Relaxed structures from a DFT study of Au on Al's site at the Al core of the 30° Shockley partial in AlSb (F-43m)

They can include metastable forms and reference structures, such as a clean host or a free molecule. Learned potentials proposed many of the starting structures, and made any amorphous part.

The defect in the dipole's cell (Al287AuSb288), relaxed in r2SCAN:
576
Lattice="23.3494 -21.4254 1.0394 22.1577 21.4254 -0.9375 0 0 17.4789" pbc="T T T"
Sb 13.613 10.258 -0.42
Al 16.16 11.127 -0.275
Al 31.294 11.137 -0.322
Sb 16.199 13.807 -0.268
Sb 18.73 6.684 -0.221
Sb 26.308 6.667 -0.18
Al 21.261 7.561 -0.183
Al 28.823 7.553 -0.233
Sb 21.233 10.235 -0.198
Sb 28.79 10.225 -0.238
Al 23.758 11.121 -0.187
Al 18.738 14.69 -0.162
Al 26.278 14.688 -0.176
Al 26.382 3.994 -0.121
Sb 23.761 13.797 -0.146
Sb 18.826 17.365 -0.055
Sb 26.304 17.364 -0.091
Al 16.572 0.457 0.042
Al 21.354 18.281 -0.037
Sb 14.118 -0.489 0.135
Al 29.262 -3.119 0.232
Sb 34.449 -3.823 0.279
Al 14.143 -3.171 0.301
Al 11.687 -6.871 0.506
Al 34.455 -6.531 0.453
Sb 11.714 -4.24 0.512
Sb 9.137 -7.633 0.648
Al 6.648 -3.149 0.777
Au 37.027 -3.089 0.888
Sb 6.7 -0.456 0.937
Al 4.252 0.489 1.052
Sb 44.902 -0.463 1.182
Al 42.4 0.443 1.253
Sb 4.612 3.147 1.327
Al 7.18 4.021 1.395
Sb 7.245 6.703 1.491
Sb 37.132 -0.46 1.572
Al 37.577 4.067 1.653
Sb 37.619 6.731 1.676
Al 9.797 7.57 1.689
Al 12.354 11.225 1.726
Sb 12.44 3.076 1.821
Sb 35.07 3.258 1.832
Al 32.584 7.616 1.815
Sb 32.568 10.277 1.839
Al 14.967 4.009 1.944
Sb 14.911 6.688 1.855
Sb 30.092 6.678 1.943
Al 17.448 7.571 1.95
Sb 17.434 10.249 1.922
Sb 10.439 -0.67 2
Al 30.156 4.001 2.009
Sb 22.527 6.669 2.01
Al 25.048 7.555 2.005
Sb 25.015 10.228 1.995
Al 19.97 11.127 1.986
Al 27.532 11.113 1.955
Sb 19.989 13.803 2.028
Sb 27.524 13.785 1.991
Sb 32.717 -0.436 2.123
Sb 20.074 3.113 2.06
Sb 27.65 3.105 2.067
Al 22.598 3.997 2.075
Al 22.515 14.699 2.05
Sb 22.572 17.375 2.15
Al 25.093 18.283 2.123
Sb 25.298 -0.461 2.21
Al 20.236 0.445 2.237
Al 27.808 0.432 2.172
Sb 17.729 -0.451 2.288
Al 12.822 0.45 2.252
Sb 20.403 -18.302 2.418
Al 22.921 -17.391 2.371
Al 22.99 -6.692 2.443
Sb 22.927 -4.019 2.368
Sb 30.584 -3.998 2.447
Al 17.877 -3.125 2.401
Al 25.448 -3.132 2.369
Sb 22.992 -14.716 2.451
Al 17.971 -13.814 2.521
Al 25.521 -13.821 2.454
Sb 17.977 -11.142 2.542
Sb 25.549 -11.144 2.48
Al 20.493 -10.254 2.488
Al 28.083 -10.254 2.52
Sb 20.47 -7.58 2.465
Sb 28.081 -7.576 2.484
Sb 15.377 -4.035 2.501
Al 33.127 -3.058 2.451
Al 15.421 -6.711 2.554
Al 30.616 -6.674 2.551
Al 10.402 -3.284 2.624
Sb 33.179 -11.153 2.669
Al 12.937 -10.295 2.685
Sb 12.923 -7.631 2.716
Sb 35.726 -7.487 2.68
Al 35.007 0.734 2.7
Al 7.876 -6.757 2.847
Al 38.269 -6.593 2.884
Sb 7.889 -4.092 2.911
Sb 38.459 -3.872 3.03
Al 8.166 0.461 3.005
Al 41.009 -3.103 3.201
Sb 3.086 -0.459 3.245
Al 0.594 0.461 3.314
Sb 41.171 -0.437 3.442
Al 38.666 0.428 3.587
Sb 8.503 3.089 3.563
Sb 38.81 3.124 3.797
Al 11.08 3.922 3.937
Sb 11.078 6.629 3.904
Al 36.366 7.604 3.88
Sb 13.611 10.278 3.939
Al 33.863 4.179 4.028
Sb 33.826 6.818 4.009
Al 13.61 7.576 4.009
Al 31.31 11.137 4.044
Sb 18.725 6.677 4.148
Al 28.832 7.566 4.132
Sb 28.798 10.238 4.13
Al 16.144 11.183 4.069
Sb 16.163 13.888 4.075
Sb 16.254 3.114 4.17
Sb 31.42 3.108 4.184
Al 18.79 4.001 4.225
Al 26.385 3.995 4.245
Sb 26.319 6.67 4.187
Al 21.256 7.559 4.188
Sb 21.235 10.234 4.172
Al 23.76 11.125 4.183
Sb 23.773 13.803 4.223
Al 18.722 14.709 4.207
Al 26.293 14.697 4.193
Al 31.504 0.413 4.335
Sb 23.873 3.106 4.268
Sb 26.348 17.378 4.278
Sb 21.534 -0.457 4.408
Sb 29.007 -0.462 4.405
Al 16.406 0.45 4.44
Al 24.038 0.436 4.387
Sb 18.821 17.38 4.358
Al 21.346 18.287 4.36
Al 21.66 -3.128 4.544
Sb 24.167 -18.286 4.551
Al 19.157 -17.395 4.624
Al 26.704 -17.381 4.559
Sb 26.785 -14.705 4.643
Al 21.735 -13.821 4.645
Sb 24.262 -7.58 4.636
Sb 19.149 -4.022 4.582
Sb 26.737 -4.023 4.572
Al 29.267 -3.122 4.602
Sb 13.877 -0.47 4.562
Sb 19.218 -14.717 4.69
Al 29.325 -13.816 4.705
Sb 21.753 -11.144 4.67
Sb 29.367 -11.132 4.718
Al 16.72 -10.26 4.738
Al 24.278 -10.255 4.661
Sb 16.698 -7.59 4.723
Al 19.209 -6.695 4.652
Al 26.793 -6.696 4.656
Sb 34.512 -3.875 4.721
Al 14.099 -3.141 4.675
Sb 14.215 -11.165 4.838
Al 31.908 -10.235 4.83
Sb 31.93 -7.539 4.763
Al 34.466 -6.58 4.849
Al 11.628 -6.699 4.883
Sb 11.592 -4.001 4.896
Sb 9.132 -7.62 5.017
Al 6.714 -3.155 5.143
Al 37.09 -3.046 5.216
Sb 6.979 -0.471 5.246
Al 35.09 0.739 5.299
Al 4.45 0.457 5.384
Sb 44.838 -0.457 5.581
Al 42.347 0.467 5.675
Sb 4.64 3.13 5.686
Al 7.196 4.008 5.745
Sb 37.413 -0.441 5.784
Sb 7.251 6.691 5.848
Al 37.606 4.091 5.999
Sb 37.63 6.75 6.049
Al 9.797 7.558 6.053
Al 12.346 11.19 6.106
Sb 12.398 3.052 6.213
Sb 35.111 3.259 6.166
Sb 14.896 6.675 6.223
Al 32.578 7.627 6.221
Sb 32.566 10.285 6.223
Al 14.944 3.988 6.32
Al 30.144 4.009 6.348
Sb 30.086 6.684 6.314
Al 17.433 7.575 6.306
Sb 17.419 10.262 6.266
Al 19.962 11.126 6.349
Al 27.533 11.109 6.326
Sb 20.081 3.111 6.423
Sb 27.641 3.107 6.437
Al 22.602 3.997 6.441
Sb 22.53 6.669 6.377
Al 25.051 7.553 6.37
Sb 25.015 10.226 6.363
Sb 19.984 13.803 6.387
Sb 27.52 13.78 6.366
Al 22.514 14.697 6.413
Sb 32.934 -0.39 6.483
Sb 22.587 17.372 6.521
Al 25.106 18.287 6.485
Sb 17.758 -0.458 6.587
Sb 25.265 -0.464 6.603
Al 20.258 0.443 6.566
Al 27.763 0.434 6.577
Al 22.917 -17.383 6.75
Sb 22.926 -4.018 6.742
Al 25.448 -3.133 6.738
Sb 20.395 -18.283 6.801
Sb 22.992 -14.708 6.823
Al 25.519 -13.811 6.827
Sb 25.552 -11.135 6.85
Sb 20.47 -7.576 6.842
Al 22.99 -6.691 6.816
Sb 15.379 -4.042 6.84
Sb 30.602 -3.984 6.817
Al 17.878 -3.13 6.754
Al 33.14 -3.04 6.845
Al 12.664 0.431 6.804
Al 17.981 -13.802 6.891
Sb 17.981 -11.132 6.917
Al 20.497 -10.248 6.861
Al 28.087 -10.247 6.893
Sb 28.088 -7.568 6.855
Al 15.427 -6.715 6.909
Al 30.625 -6.666 6.923
Sb 33.17 -11.17 7.039
Al 12.937 -10.297 7.022
Sb 12.926 -7.635 7.012
Sb 35.714 -7.537 7.078
Al 7.872 -6.768 7.226
Al 10.377 -3.281 7.2
Al 38.261 -6.678 7.325
Sb 7.867 -4.107 7.319
Sb 38.314 -3.998 7.445
Sb 3.133 -0.453 7.541
Al 40.875 -3.125 7.567
Al 0.636 0.461 7.637
Al 8.002 0.486 7.563
Sb 10.37 -0.662 7.814
Sb 41.064 -0.45 7.843
Al 38.56 0.479 8.021
Sb 8.461 3.115 7.955
Sb 38.789 3.152 8.175
Al 11.054 3.93 8.32
Sb 11.065 6.629 8.279
Al 36.362 7.614 8.253
Sb 13.611 10.255 8.315
Al 33.86 4.066 8.377
Sb 33.85 6.735 8.373
Al 13.604 7.561 8.383
Al 31.296 11.137 8.419
Sb 16.274 3.115 8.533
Sb 31.385 3.137 8.541
Sb 18.729 6.685 8.501
Al 28.823 7.555 8.506
Sb 21.232 10.236 8.536
Sb 28.791 10.227 8.502
Al 16.154 11.135 8.451
Sb 16.184 13.818 8.468
Al 31.594 0.473 8.627
Sb 23.867 3.104 8.64
Al 18.799 4.012 8.584
Al 26.38 3.996 8.617
Sb 26.308 6.668 8.559
Al 21.259 7.562 8.553
Al 23.757 11.121 8.55
Sb 23.76 13.796 8.591
Al 18.724 14.697 8.574
Al 26.277 14.688 8.563
Sb 29.088 -0.451 8.741
Sb 18.79 17.373 8.691
Sb 26.306 17.363 8.657
Al 21.33 18.282 8.715
Sb 21.482 -0.455 8.79
Al 23.993 0.432 8.769
Al 16.572 0.458 8.779
Sb 24.179 -18.288 8.916
Al 26.714 -17.387 8.917
Sb 26.743 -4.015 8.938
Al 21.642 -3.126 8.911
Sb 14.118 -0.489 8.873
Al 19.147 -17.39 9.006
Sb 26.787 -14.711 9.004
Al 21.733 -13.821 9.018
Sb 21.756 -11.145 9.041
Al 24.28 -10.253 9.033
Sb 24.267 -7.578 9.005
Al 19.195 -6.691 9.024
Al 26.795 -6.691 9.024
Sb 19.13 -4.017 8.952
Al 14.144 -3.172 9.04
Al 29.275 -3.119 8.967
Sb 19.215 -14.714 9.065
Al 29.328 -13.832 9.069
Sb 29.362 -11.147 9.087
Al 16.709 -10.258 9.111
Sb 16.681 -7.585 9.097
Sb 31.913 -7.556 9.138
Sb 34.466 -3.904 9.124
Sb 14.192 -11.141 9.212
Al 31.901 -10.251 9.201
Al 11.689 -6.873 9.247
Al 34.447 -6.608 9.234
Sb 11.715 -4.242 9.252
Sb 9.139 -7.633 9.388
Al 6.649 -3.151 9.521
Al 37.025 -3.07 9.647
Sb 6.699 -0.458 9.679
Al 4.25 0.485 9.797
Sb 44.899 -0.464 9.922
Al 42.397 0.442 10.002
Sb 4.608 3.142 10.07
Al 7.176 4.012 10.136
Sb 37.202 -0.419 10.153
Sb 7.237 6.691 10.232
Al 37.577 4.07 10.395
Sb 37.62 6.732 10.42
Al 9.788 7.549 10.431
Al 12.343 11.17 10.478
Sb 12.438 3.073 10.56
Sb 35.069 3.25 10.569
Sb 14.91 6.681 10.591
Al 32.584 7.619 10.562
Sb 17.438 10.227 10.638
Sb 32.568 10.279 10.583
Sb 10.44 -0.672 10.74
Al 14.966 4.005 10.682
Al 30.15 4.007 10.746
Sb 22.524 6.67 10.747
Sb 30.09 6.682 10.683
Al 17.451 7.555 10.676
Al 25.046 7.554 10.743
Sb 25.014 10.227 10.732
Al 19.967 11.123 10.72
Al 27.532 11.113 10.694
Sb 27.524 13.784 10.729
Sb 20.072 3.115 10.795
Sb 27.645 3.107 10.805
Al 22.595 3.997 10.812
Sb 19.986 13.8 10.758
Al 22.511 14.695 10.786
Sb 25.29 -0.461 10.948
Sb 32.739 -0.45 10.861
Al 27.799 0.435 10.911
Sb 22.556 17.371 10.894
Al 25.081 18.281 10.866
Sb 17.727 -0.451 11.026
Al 12.823 0.447 10.991
Al 20.234 0.446 10.974
Al 22.918 -17.394 11.116
Sb 22.92 -4.019 11.102
Al 17.877 -3.124 11.14
Al 25.439 -3.131 11.098
Sb 20.398 -18.303 11.164
Sb 22.991 -14.719 11.192
Al 25.518 -13.826 11.195
Sb 25.545 -11.149 11.22
Al 20.493 -10.253 11.228
Sb 20.469 -7.58 11.205
Sb 28.07 -7.584 11.225
Al 22.988 -6.692 11.181
Sb 15.378 -4.035 11.24
Sb 30.559 -4.011 11.195
Al 33.087 -3.078 11.241
Al 17.972 -13.812 11.265
Sb 17.977 -11.141 11.284
Al 28.078 -10.261 11.261
Al 15.422 -6.711 11.295
Al 30.603 -6.688 11.299
Sb 33.164 -11.18 11.413
Al 12.938 -10.297 11.431
Sb 35.713 -7.559 11.45
Al 10.405 -3.286 11.364
Al 35.056 0.71 11.38
Sb 12.924 -7.633 11.459
Al 7.877 -6.759 11.587
Al 38.265 -6.712 11.687
Sb 7.893 -4.094 11.651
Al 8.165 0.456 11.746
Sb 38.314 -4.036 11.824
Al 40.877 -3.159 11.929
Sb 3.075 -0.462 11.989
Al 0.578 0.452 12.061
Sb 41.146 -0.491 12.166
Al 38.645 0.366 12.308
Sb 8.501 3.083 12.304
Sb 38.793 3.073 12.529
Sb 11.072 6.614 12.646
Al 36.369 7.59 12.629
Al 11.077 3.911 12.678
Sb 13.61 10.241 12.689
Al 33.863 4.168 12.762
Sb 33.827 6.808 12.751
Al 13.607 7.55 12.754
Al 16.161 11.096 12.812
Al 31.308 11.137 12.786
Sb 16.2 13.765 12.811
Sb 16.253 3.113 12.909
Sb 31.414 3.11 12.916
Sb 18.723 6.674 12.885
Sb 26.316 6.67 12.926
Al 21.254 7.557 12.926
Al 28.829 7.567 12.872
Sb 21.233 10.233 12.908
Sb 28.796 10.239 12.87
Al 23.758 11.122 12.921
Al 18.722 14.684 12.947
Al 26.292 14.695 12.931
Sb 23.87 3.106 13.007
Al 18.79 4 12.964
Al 26.382 3.996 12.984
Sb 23.772 13.8 12.958
Sb 26.348 17.375 13.013
Sb 21.53 -0.456 13.148
Sb 29.003 -0.461 13.136
Al 24.034 0.436 13.127
Al 31.5 0.417 13.059
Sb 18.756 17.358 13.08
Al 21.297 18.272 13.094
Al 16.406 0.449 13.18
Sb 24.158 -18.296 13.297
Al 26.696 -17.389 13.302
Sb 19.148 -4.023 13.321
Sb 26.706 -4.029 13.305
Al 21.658 -3.128 13.282
Al 29.225 -3.125 13.332
Sb 13.878 -0.471 13.302
Al 19.135 -17.419 13.367
Sb 19.209 -14.736 13.432
Sb 26.776 -14.713 13.384
Al 21.726 -13.832 13.385
Al 29.316 -13.826 13.446
Sb 21.746 -11.154 13.41
Al 24.27 -10.262 13.401
Sb 24.252 -7.587 13.375
Al 19.208 -6.696 13.393
Al 26.78 -6.702 13.395
Al 14.101 -3.141 13.415
Sb 29.355 -11.145 13.46
Al 16.719 -10.264 13.48
Sb 16.697 -7.593 13.464
Sb 31.909 -7.562 13.507
Sb 34.458 -3.917 13.49
Sb 14.216 -11.176 13.584
Al 31.896 -10.254 13.572
Al 11.628 -6.7 13.624
Al 34.445 -6.62 13.6
Sb 11.594 -4.002 13.637
Sb 9.132 -7.62 13.758
Al 6.714 -3.156 13.88
Al 37.038 -3.155 14.045
Sb 6.976 -0.473 13.986
Al 35.109 0.688 13.997
Al 4.446 0.454 14.123
Sb 44.807 -0.47 14.323
Al 42.298 0.423 14.417
Sb 4.638 3.126 14.426
Sb 37.407 -0.529 14.517
Al 7.194 4.003 14.485
Sb 7.246 6.684 14.588
Al 37.599 4.034 14.743
Sb 37.63 6.705 14.794
Al 9.792 7.547 14.794
Al 12.337 11.167 14.846
Sb 35.102 3.211 14.891
Sb 12.399 3.048 14.954
Sb 14.898 6.666 14.97
Al 32.578 7.622 14.96
Sb 17.43 10.234 15.025
Sb 32.565 10.282 14.963
Al 14.944 3.982 15.063
Al 30.142 4.009 15.084
Sb 22.528 6.669 15.117
Sb 30.084 6.683 15.052
Al 17.44 7.556 15.057
Al 25.049 7.553 15.11
Sb 25.013 10.226 15.102
Al 19.966 11.118 15.091
Al 27.53 11.108 15.066
Sb 19.991 13.794 15.127
Sb 27.518 13.779 15.106
Sb 32.925 -0.395 15.194
Sb 20.08 3.113 15.166
Sb 27.639 3.106 15.176
Al 22.601 3.997 15.182
Al 22.517 14.692 15.151
Sb 22.582 17.368 15.24
Al 25.101 18.286 15.213
Sb 17.758 -0.458 15.328
Sb 25.263 -0.465 15.341
Al 20.257 0.444 15.308
Al 27.763 0.433 15.313
Sb 20.369 -18.32 15.542
Al 22.894 -17.401 15.491
Sb 22.919 -4.021 15.483
Sb 30.533 -3.997 15.539
Al 17.879 -3.13 15.495
Al 25.439 -3.134 15.48
Al 12.665 0.429 15.544
Sb 22.979 -14.724 15.563
Al 17.973 -13.82 15.631
Al 25.507 -13.822 15.567
Sb 25.542 -11.145 15.59
Al 20.491 -10.257 15.601
Al 28.076 -10.256 15.633
Sb 20.466 -7.583 15.582
Sb 28.072 -7.578 15.594
Al 15.427 -6.716 15.649
Al 22.985 -6.695 15.557
Sb 15.38 -4.042 15.581
Al 33.047 -3.047 15.568
Sb 17.976 -11.147 15.658
Al 30.606 -6.675 15.663
Sb 33.162 -11.184 15.78
Al 12.936 -10.3 15.762
Sb 12.926 -7.637 15.752
Sb 35.709 -7.569 15.816
Al 10.376 -3.281 15.938
Al 7.87 -6.768 15.966
Al 38.284 -6.797 16.024
Sb 7.867 -4.107 16.057
Sb 38.284 -4.165 16.229
Al 40.823 -3.192 16.331
Sb 3.126 -0.454 16.278
Al 8.003 0.487 16.301
Al 0.625 0.455 16.369
Sb 10.37 -0.663 16.552
Sb 41.036 -0.507 16.605
Sb 8.463 3.116 16.694
Al 38.509 0.346 16.806
Sb 38.755 3.061 16.935
Sb 11.066 6.631 17.02
Al 36.362 7.603 16.985
Al 11.056 3.931 17.061
Al 33.862 4.047 17.104
Sb 33.851 6.72 17.108
Al 13.605 7.563 17.126
Sb 16.275 3.115 17.277
Sb 31.383 3.135 17.277
Al 18.8 4.012 17.332
Al 31.598 0.474 17.351
Sb 23.868 3.103 17.38
Sb 21.485 -0.456 17.53
Sb 29.091 -0.452 17.475
Al 23.996 0.431 17.51
Sb 24.176 -18.293 17.651
Al 19.114 -17.432 17.746
Al 26.712 -17.387 17.654
Sb 26.786 -14.71 17.743
Sb 24.262 -7.584 17.746
Sb 19.131 -4.018 17.694
Sb 26.733 -4.018 17.682
Al 21.644 -3.127 17.655
Sb 19.198 -14.745 17.803
Al 21.719 -13.838 17.757
Al 29.329 -13.828 17.808
Sb 21.748 -11.158 17.78
Sb 29.365 -11.141 17.826
Al 16.707 -10.262 17.849
Al 24.272 -10.261 17.773
Sb 16.68 -7.588 17.836
Al 19.194 -6.693 17.764
Al 26.791 -6.694 17.766
Sb 14.192 -11.15 17.948
Al 31.905 -10.235 17.937
Sb 31.926 -7.536 17.868
